Task: estimate the WC result for TaNbWMo in No. 139 (remark: doubtful: it includes the strain energy of another functional's geometry).
Answer: energy of mixing from Ta2WMo and Nb2WMo in the P4/mmm structure -0.585 meV/atom